[r2SCAN] Cs2LiAsO4 in No. 36: hole polaron level above the VBM = 2.24 eV, self-trapping energy EST of a hole = 0.82 eV
[r2SCAN] Ba3La4O9 in R3: hole polaron level above the VBM = 1.70 eV, self-trapping energy EST of a hole = 0.557 eV
[r2SCAN] Sr3SiO5 in No. 140: hole polaron level above the VBM = 1.88 eV, self-trapping energy EST of a hole = 0.78 eV, energy level above the VBM of a hole self-trapped on O = 1.88 eV
[r2SCAN] RbC4N5 in P21/c: hole polaron level above the VBM = 1.53 eV, self-trapping energy EST of a hole = 0.572 eV
[r²SCAN+rVV10] Ga4SnO8 in C2/m: hole polaron level above the VBM = 1.92 eV, self-trapping energy EST of a hole = 0.77 eV
[r2SCAN] ZnInAlO4 (zinc indium aluminum oxide) in No. 63: hole polaron level above the VBM = 1.76 eV, self-trapping energy EST of a hole = 0.549 eV
[r²SCAN+rVV10] Ti(NO3)4 in P21/c: hole polaron level above the VBM = 2.98 eV, self-trapping energy EST of a hole = 1.063 eV
[r2SCAN] Zn3Ta2O8 (zinc tantalum oxide) in No. 15: hole polaron level above the VBM = 1.96 eV, self-trapping energy EST of a hole = 0.628 eV